Calculated properties

* N on O's site in amorphous In2O3: r2SCAN (remark: a learned potential made the glass; not checked against measurements, and a related check on crystals missed; the sites that gave a value needn't be typical) site-to-site spread (1σ) in the reaction energy of filling V_O from ½N2 (empty q = 0, filled q = -1, EF at the CBM) 0.36 eV, site-to-site spread (1σ) in the reaction energy of filling V_O from ½N2 (empty q = +2, filled q = -1, EF at the CBM) 0.72 eV